Calculated properties

[HSE06 on r2SCAN geometries] amorphous form of InGaZnO4, Zn atom (neighbours O at 1.88, 1.91, 1.98 and 2.22 Å; nearest metal Zn at 2.93 Å; 3.91 Å from the defect) at interstitial H (charge +1; as a hydroxyl; nearest metals Zn at 2.5 Å, Ga at 2.5 Å, In at 2.6 Å, Zn at 2.6 Å and In at 2.9 Å) (remark: such values missed their lab check; a learned potential made the glass; includes a lasting rearrangement of the glass): ⁶⁷Zn quadrupolar coupling constant C_Q = 35.8 MHz, electric-field-gradient (EFG) asymmetry η = 0.51